First-principles data

We ran r2SCAN+rVV10 on AgMgSnSe4 (space group Imma) and found that its mean Bader charge (Ag) is 0.43 e, its mean Bader charge (Mg) is 1.67 e, its mean Bader charge (Sn) is 1.35 e and its mean Bader charge (Se) is -0.86 e. We ran r2SCAN+rVV10 on C<sub>16</sub>H<sub>20</sub>N<sub>10</sub>O<sub>4</sub>S<sub>2</sub>Zn (space group P-1, #2) and found that its mean Bader charge (Zn) is 1.40 e, its mean Bader charge (C) is 0.53 e, its mean Bader charge (O) is -1.26 e, its mean Bader charge (N) is -1.15 e, its mean Bader charge (H) is 0.32 e and its mean Bader charge (S) is 0.13 e. When Ni<sub>7</sub>Zn<sub>6</sub>Ge<sub>2</sub> (space group Fd-3m, #227) is calculated with r2SCAN meta-GGA, the mean Bader charge (Ni) is -0.23 e, the mean Bader charge (Zn) is 0.28 e and the mean Bader charge (Ge) is -0.04 e. When BaSr(SO<sub>3</sub>)<sub>2</sub> (space group C2/c, #15) is calculated with r2SCAN meta-GGA, the mean Bader charge (Ba) is 1.70 e, the mean Bader charge (Sr) is 1.69 e, the mean Bader charge (S) is 2.58 e and the mean Bader charge (O) is -1.42 e. We ran r2SCAN meta-GGA on TiAu<sub>6</sub>Al<sub>2</sub> (space group Fmmm, #69) and found that its mean Bader charge (Ti) is 1.61 e, its mean Bader charge (Au) is -0.90 e and its mean Bader charge (Al) is 1.90 e. We ran r2SCAN meta-GGA on MgPdAgZn (space group F-43m) and found that its mean Bader charge (Mg) is 1.60 e, its mean Bader charge (Pd) is -1.12 e, its mean Bader charge (Ag) is -0.68 e and its mean Bader charge (Zn) is 0.20 e. We ran r2SCAN meta-GGA on Na<sub>2</sub>NpTiS<sub>4</sub> (space group P2/m, #10) and found that its mean Bader charge (Na) is 0.86 e, its mean Bader charge (Np) is 1.92 e, its mean Bader charge (Ti) is 1.62 e and its mean Bader charge (S) is -1.32 e. When MgMn3F8 (space group Pm-3m) is calculated with r2SCAN+U, the mean Bader charge (Mg) is 1.82 e, the mean Bader charge (Mn) is 1.67 e and the mean Bader charge (F) is -0.85 e. We ran r2SCAN meta-GGA on Fe<sub>4</sub>Co (space group C2/m, #12) and found that its mean Bader charge (Fe) is 0.05 e and its mean Bader charge (Co) is -0.20 e. We ran r2SCAN+rVV10 on K<sub>2</sub>CeScTe<sub>4</sub> (space group P2/m, #10) and found that its mean Bader charge (K) is 0.79 e, its mean Bader charge (Ce) is 1.70 e, its mean Bader charge (Sc) is 1.74 e and its mean Bader charge (Te) is -1.25 e. We ran r2SCAN meta-GGA on Ir4Pt (space group I4/m) and found that its mean Bader charge (Ir) is 0.04 e and its mean Bader charge (Pt) is -0.15 e. When NaSb5O8 (space group P-1) is calculated with r2SCAN meta-GGA, the mean Bader charge (Na) is 0.90 e, the mean Bader charge (Sb) is 1.91 e and the mean Bader charge (O) is -1.31 e. We ran r2SCAN meta-GGA on Y<sub>3</sub>Cu<sub>4</sub>P<sub>4</sub>O<sub>2</sub> (space group I4/mmm, #139) and found that its mean Bader charge (Y) is 2.02 e, its mean Bader charge (Cu) is 0.18 e, its mean Bader charge (P) is -0.99 e and its mean Bader charge (O) is -1.41 e. We ran r2SCAN+rVV10 on SnCl2·2H2O (space group P21/c) and found that its mean Bader charge (Sn) is 1.34 e, its mean Bader charge (O) is -1.26 e, its mean Bader charge (H) is 0.64 e and its mean Bader charge (Cl) is -0.69 e. When PtZnSn (space group Pnma, #62) is calculated with r2SCAN meta-GGA, the mean Bader charge (Pt) is -1.29 e, the mean Bader charge (Zn) is 0.53 e and the mean Bader charge (Sn) is 0.76 e. We ran r2SCAN+rVV10 on K<sub>5</sub>AgO<sub>2</sub>Cl<sub>2</sub> (space group Cmmm, #65) and found that its mean Bader charge (K) is 0.82 e, its mean Bader charge (Ag) is 0.26 e, its mean Bader charge (O) is -1.31 e and its mean Bader charge (Cl) is -0.86 e. When C<sub>2</sub>H<sub>10</sub>N<sub>2</sub>O<sub>12</sub>S<sub>4</sub>Zn<sub>3</sub> (space group C2/c, #15) is calculated with r2SCAN+rVV10, the mean Bader charge (N) is -1.14 e, the mean Bader charge (H) is 0.34 e, the mean Bader charge (Zn) is 1.38 e, the mean Bader charge (C) is 0.31 e, the mean Bader charge (S) is 2.61 e and the mean Bader charge (O) is -1.36 e. We ran r2SCAN meta-GGA on CaPdAs (space group P-6m2, #187) and found that its mean Bader charge (Ca) is 1.46 e, its mean Bader charge (Pd) is -0.66 e and its mean Bader charge (As) is -0.80 e. We ran r2SCAN meta-GGA on Sc3Pd2PtGa3 (space group P-62m) and found that its mean Bader charge (Sc) is 1.61 e, its mean Bader charge (Pd) is -1.52 e, its mean Bader charge (Pt) is -1.56 e and its mean Bader charge (Ga) is -0.08 e. We ran r2SCAN meta-GGA on Ba<sub>4</sub>LuRe<sub>2</sub>O<sub>12</sub> (space group R-3m, #166) and found that its mean Bader charge (Ba) is 1.62 e, its mean Bader charge (Lu) is 2.17 e, its mean Bader charge (Re) is 2.96 e and its mean Bader charge (O) is -1.21 e. We ran r2SCAN meta-GGA on WRu<sub>3</sub> (space group Imm2, #44) and found that its mean Bader charge (W) is 0.74 e and its mean Bader charge (Ru) is -0.25 e. When NaAsTeO<sub>5</sub> (space group P-1, #2) is calculated with r2SCAN meta-GGA, the mean Bader charge (Na) is 0.90 e, the mean Bader charge (As) is 2.80 e, the mean Bader charge (Te) is 2.48 e and the mean Bader charge (O) is -1.24 e. When Rb<sub>5</sub>LaO<sub>4</sub> (space group Pmmn, #59) is calculated with r2SCAN+rVV10, the mean Bader charge (Rb) is 0.79 e, the mean Bader charge (La) is 1.89 e and the mean Bader charge (O) is -1.46 e. We ran r2SCAN+rVV10 on LiRuCl2F4 (space group P-421m) and found that its mean Bader charge (Li) is 0.93 e, its mean Bader charge (Ru) is 2.13 e, its mean Bader charge (Cl) is -0.25 e and its mean Bader charge (F) is -0.64 e.